First-principles data

| formula | symmetry | theory | result | experiment |
|---|---|---|---|---|
| PdPt3 | Pm-3m | r²SCAN | mass density 18.91 g/cm³; E_hull (compound itself excluded from the hull) -9 meV/atom; cohesive energy (E_coh) 5.31 eV atom⁻¹; density of states at the Fermi level 1.55 per eV per atom | - |
| InGaO3 | R-3 | HSE06 | theoretical energy band gap 3.46 eV | InGaO3 (β-Ga2O3 type, C2/m): band gap 3.3 eV (approximate) |